First-principles data

Calculations on the reaction La* + CH3OH(g) → La(OCH3)* + H* (on O) at a top La atom (originally bonded to 6 O) on clean hexagonal La2O3(0001) surface (surface unit cell of 1.20 nm²) with RPBE//r²SCAN+rVV10 (remark: not checked against measurements) yield a ΔE_rxn for the ligand-uptake step of -0.30 eV.
With rev-vdW-DF2//r²SCAN+rVV10, we obtain for the reaction Ni* + pyridine(g) → Ni(py)* (py = pyridine) at the added Ni atom (originally bonded to 4 Cl) on NiCl2(10-14) with an extra NiCl2 formula unit (surface unit cell of 1.44 nm²) (remark: not checked against measurements) a ΔE_rxn for the ligand-uptake step of -1.90 eV.
Calculations on the reaction Al* + HCOOH(g) → Al(HCOO)* + H* (on O) at a top Al atom (originally bonded to 3 O) on α-Al2O3 (0001), clean surface (surface unit cell of 1.37 nm²) with RPBE//r²SCAN+rVV10 (remark: not checked against measurements) yield a ΔE_rxn for the ligand-uptake step of -1.81 eV.
With RPBE//r²SCAN+rVV10, we obtain for the reaction Zn* + PMe3(g) → Zn(PMe3)* at a top Zn atom (originally bonded to 4 F and 1 O) on fluorinated wurtzite ZnO(10-10) with 11.9 F/nm² (surface unit cell of 1.34 nm²) (remark: not checked against measurements; a state may be metastable; the surface is metastable, as it has a lower form) a ΔE_rxn for the ligand-uptake step of 0.20 eV.
With ωB97M-V//r²SCAN+rVV10, we obtain for the reaction La* + F* + HCl(g) → LaCl* + HF(g) at a top La atom (originally bonded to 9 F) on (0001) LaF3 surface (surface unit cell of 1.33 nm²) (remark: not checked against measurements) a ΔE_rxn for the ligand-uptake step of -0.22 eV.
Calculations on the reaction Ni* + F* + HCl(g) → NiCl* + HF(g) at a top Ni atom (originally bonded to 5 F) on (110) NiF2 surface (surface unit cell of 1.20 nm²) with ωB97M-V//r²SCAN+rVV10 (remark: not checked against measurements; a state may be metastable) yield a ΔE_rxn for the ligand-uptake step of 0.06 eV.
With ωB97M-V//r²SCAN+rVV10, we obtain for the reaction InCl3* + NMe3(g) → InCl3(NMe3)* at a top In atom (originally bonded to 5 O) on clean In2O3(111) surface of the bixbyite phase (surface unit cell of 1.78 nm²) (remark: not checked against measurements; a state may be metastable; the last uptake includes an O atom's return to its site) a ΔE_rxn for the ligand-uptake step of -0.92 eV.
With rev-vdW-DF2//r²SCAN+rVV10, we obtain for the reaction Al(acac)* + F* + Hacac(g) → Al(acac)2* + HF(g) at a top Al atom (originally bonded to 5 F) on α-AlF3(11-20) surface (surface unit cell of 1.39 nm²) (remark: not checked against measurements; a state may be metastable) a ΔE_rxn for the ligand-uptake step of -0.20 eV.
Calculations on the reaction Hf(CH3COO)2* + F* + CH3COOH(g) → Hf(CH3COO)3* + HF(g) at a top Hf atom (originally bonded to already come out onto the surface, 6.3 Å from its site, and has 6 F) on fluorinated (-111) facet of m-HfO2 carrying 18.3 F per square nanometre (reconstructed surface, 1.31 nm² cell) with r²SCAN+rVV10 (remark: not checked against measurements; crowded by its periodic images; includes a rearrangement of the surface; the surface has many rebuilt forms, and lower ones may exist; the surface is metastable, as it has a lower form) yield a ΔE_rxn for the ligand-uptake step of -0.57 eV.
With rev-vdW-DF2//r²SCAN+rVV10, we obtain for the reaction Cd* + F* + Hhfac(g) → Cd(hfac)* + HF(g) at a top Cd atom (originally bonded to 7 F) on (111) CdF2 surface (surface unit cell of 1.50 nm²) (remark: not checked against measurements) a ΔE_rxn for the ligand-uptake step of 0.13 eV.
Calculations on the reaction Y(hfac)2* + F* + Hhfac(g) → Y(hfac)3* + HF(g) at a top Y atom (originally bonded to 8 F) on (010) YF3 surface (surface unit cell of 1.66 nm²) with rev-vdW-DF2//r²SCAN+rVV10 (remark: not checked against measurements; a state may be metastable; crowded by its periodic images) yield a ΔE_rxn for the ligand-uptake step of 1.49 eV.
Calculations on the reaction Mg* + TMEDA(g) → Mg(TMEDA)* (TMEDA = tetramethylethylenediamine) at a top Mg atom (originally bonded to 5 F) on MgF2(110) (1.58 nm² cell) with r²SCAN+rVV10 (remark: not checked against measurements) yield a ΔE_rxn for the ligand-uptake step of -2.24 eV.
Calculations on the reaction Hf(C2H5)2* + F* + C2H6(g) → Hf(C2H5)3* + HF(g) at a top Hf atom (originally bonded to already come out onto the surface, 6.3 Å from its site, and has 6 F) on fluorinated (-111) facet of m-HfO2 carrying 18.3 F per square nanometre (reconstructed surface, 1.31 nm² cell) with rev-vdW-DF2//r²SCAN+rVV10 (remark: not checked against measurements; the surface has many rebuilt forms, and lower ones may exist; the surface is metastable, as it has a lower form) yield a ΔE_rxn for the ligand-uptake step of 2.56 eV.
Calculations on the reaction AlBr2* + F* + HBr(g) → AlBr3* + HF(g) at a top Al atom (originally bonded to 4 F and 2 O) on amorphous-phase AlOF (reconstructed surface, 1.39 nm² cell) with r²SCAN+rVV10 (remark: not checked against measurements; a state may be metastable; one site of one small amorphous model) yield a ΔE_rxn for the ligand-uptake step of 1.01 eV.
Calculations on the reaction YCl3* + pyridine(g) → YCl3(py)* (py = pyridine) at a top Y atom (originally bonded to 5 O) on bare bixbyite Y2O3(111) (1.94 nm² cell) with RPBE//r²SCAN+rVV10 (remark: not checked against measurements; a state may be metastable) yield a ΔE_rxn for the ligand-uptake step of 0.41 eV.
With RPBE//r²SCAN+rVV10, we obtain for the reaction Hf(hfac)3* + F* + Hhfac(g) → Hf(hfac)4* + HF(g) at a top Hf atom (originally bonded to 6 F) on amorphous-phase HfOF2 (surface unit cell of 1.39 nm²) (remark: not checked against measurements; a state may be metastable; crowded by its periodic images; one site of one small amorphous model) a ΔE_rxn for the ligand-uptake step of 0.40 eV.
Calculations on the reaction Zr* + F* + HI(g) → ZrI* + HF(g) at a top Zr atom (originally bonded to 6 F) on β-ZrF4(100) surface (surface unit cell of 1.54 nm²) with ωB97M-V//r²SCAN+rVV10 (remark: not checked against measurements) yield a ΔE_rxn for the ligand-uptake step of 0.43 eV.
Calculations on the reaction Mn(NH3)* + NH3(g) → Mn(NH3)2* at a top Mn atom (originally bonded to 5 Cl) on MnCl2(10-14) (1.58 nm² cell) with ωB97M-V//r²SCAN+rVV10 (remark: not checked against measurements) yield a ΔE_rxn for the ligand-uptake step of -0.71 eV.
With r²SCAN+rVV10, we obtain for the reaction HfCl3* + F* + SiCl4(g) → HfCl4* + SiFCl3(g) at the added Hf atom (originally bonded to 6 F) on HfF4(100) with an extra HfF4 formula unit (surface unit cell of 1.52 nm²) (remark: not checked against measurements; a state may be metastable) a ΔE_rxn for the ligand-uptake step of -0.12 eV.
With rev-vdW-DF2//r²SCAN+rVV10, we obtain for the reaction Li* + F* + CH3OH(g) → Li(OCH3)* + HF(g) at a top Li atom (originally bonded to 5 F) on (100) LiF surface (surface unit cell of 1.18 nm²) (remark: not checked against measurements) a ΔE_rxn for the ligand-uptake step of 1.02 eV.
Calculations on the reaction Zn* + F* + SiCl4(g) → ZnCl* + SiFCl3(g) at a top Zn atom (originally bonded to 5 F) on ZnF2(110) (1.65 nm² cell) with rev-vdW-DF2//r²SCAN+rVV10 (remark: not checked against measurements) yield a ΔE_rxn for the ligand-uptake step of -0.77 eV.
With ωB97M-V//r²SCAN+rVV10, we obtain for the reaction Si* + F* + H2(g) → SiH* + HF(g) at a top Si atom (originally bonded to 3 O and 1 F) on SiO2(101) (α-cristobalite) with 4.9 F nm⁻² (surface unit cell of 1.63 nm²) (remark: not checked against measurements) a ΔE_rxn for the ligand-uptake step of 1.36 eV.
With rev-vdW-DF2//r²SCAN+rVV10, we obtain for the reaction Hf* + F* + Sn(acac)2(g) → Hf(acac)* + SnF(acac)(g) at the added Hf atom (originally bonded to 6 F) on HfF4(100) with an extra HfF4 formula unit (surface unit cell of 1.52 nm²) (remark: not checked against measurements) a ΔE_rxn for the ligand-uptake step of -1.22 eV.
With rev-vdW-DF2//r²SCAN+rVV10, we obtain for the reaction Zr* + F* + C2H6(g) → Zr(C2H5)* + HF(g) at a top Zr atom (originally bonded to already come out onto the surface, 6.4 Å from its site, and has 6 F) on fluorinated (-111) facet of m-ZrO2 carrying 18.0 F per square nanometre (reconstructed surface, 1.33 nm² cell) (remark: not checked against measurements; includes a rearrangement of the surface; the surface has many rebuilt forms, and lower ones may exist; the surface is metastable, as it has a lower form) a ΔE_rxn for the ligand-uptake step of 2.67 eV.
With r²SCAN+rVV10, we obtain for the reaction Co* + CH3COOH(g) → Co(CH3COO)* + 0.5 H2(g) at the added Co atom (originally bonded to 3 Co) on adatom-bearing Co(0001) (surface unit cell of 1.31 nm²) (remark: not checked against measurements) a ΔE_rxn for the ligand-uptake step of -1.84 eV.
Calculations on the reaction AgI* + PMe3(g) → AgI(PMe3)* at the added Ag atom (originally bonded to 3 Ag) on adatom-bearing Ag(111) (surface unit cell of 1.80 nm²) with RPBE//r²SCAN+rVV10 (remark: not checked against measurements) yield a ΔE_rxn for the ligand-uptake step of -0.73 eV.
Calculations on the reaction Sn* + F* + H2(g) → SnH* + HF(g) at a top Sn atom (originally bonded to 5 O and 1 F) on fluorinated rutile SnO2(110), with 9.3 F per nm² (1.29 nm² cell) with HSE06-D3(BJ)//r²SCAN+rVV10 (remark: not checked against measurements; a state may be metastable; sensitive to the slab's thickness) yield a ΔE_rxn for the ligand-uptake step of 0.23 eV.
Calculations on the reaction La(hfac)* + Cl* + Hhfac(g) → La(hfac)2* + HCl(g) at a top La atom (originally bonded to 8 Cl) on LaCl3(10-10) (1.96 nm² cell) with ωB97M-V//r²SCAN+rVV10 (remark: not checked against measurements) yield a ΔE_rxn for the ligand-uptake step of -0.43 eV.
Calculations on the reaction Ga(hfac)* + F* + Hhfac(g) → Ga(hfac)2* + HF(g) at a top Ga atom (originally bonded to 6 F) on GaF3(01-12) at its sixfold site (2.01 nm² cell) with ωB97M-V//r²SCAN+rVV10 (remark: not checked against measurements; a state may be metastable) yield a ΔE_rxn for the ligand-uptake step of 0.05 eV.
Calculations on the reaction Mg* + CH3OH(g) → Mg(OCH3)* + H* (on O) at a top Mg atom (originally bonded to 5 O) on bare MgO(100) surface (surface unit cell of 1.41 nm²) with RPBE//r²SCAN+rVV10 (remark: not checked against measurements; a state may be metastable) yield a ΔE_rxn for the ligand-uptake step of 0.85 eV.
Calculations on the reaction Ga(OCH3)* + F* + Si(CH3)3(OCH3)(g) → Ga(OCH3)2* + SiF(CH3)3(g) at a top Ga atom (originally bonded to 3 F and 2 O) on fluorinated β-phase Ga2O3(010) with 11.6 F per square nanometre (surface unit cell of 1.37 nm²) with RPBE//r²SCAN+rVV10 (remark: not checked against measurements; the surface is metastable, as it has a lower form) yield a ΔE_rxn for the ligand-uptake step of -0.36 eV.